{"compound": "Bi3AsTe3", "space_group": "P21/m", "method": "r2SCAN + spin-orbit coupling", "remark": "The undoped crystal's own electrons and holes change the coefficient by 10 μV/K or more up to 10²⁰ per cm³ at 300 K, up to 10²¹ at 600 K and up to 10²¹ at 900 K, and the second set's often at heavier doping and lower temperature too. Those values, of which some even have their sign reversed, hang on the overlap, and on giving electrons and holes the same relaxation time. r2SCAN can close a real gap. HSE06 gives these bands no gap", "thermoelectric power of the undoped crystal at room temperature [uV/K]": -65, "thermoelectric power of the undoped crystal at 600 K [uV/K]": -96, "thermoelectric power of the undoped crystal at 900 K [uV/K]": -106}
{"compound": "zinc-blende ZnS", "space_group": "F-43m, no. 216", "system": "holes", "method": "PBEsol on HSE06 bands + spin-orbit coupling", "remark": "The power factor isn't converged with the carriers' mesh of wavevectors", "maximum phonon energy [meV]": 42}